DFT results

Compound & System & Method & Remark & Result \\
\hline
gaseous YF & name: yttrium monofluoride & ωB97M-V without VV10//ωB97X-D3(BJ) & - & dipole moment 2.02 D \\
gaseous ReCl4 & - & PBE0-D3(BJ) & a ground state's spin is unsure & dipole moment 0.00 D; HOMO energy -6.97 eV; theoretical HOMO-LUMO gap 3.18 eV; zero-point energy 12.5 kJ/mol; standard entropy at 298 K 388 J/(mol K); harmonic wavenumber of the strongest infrared band 383 cm-1 \\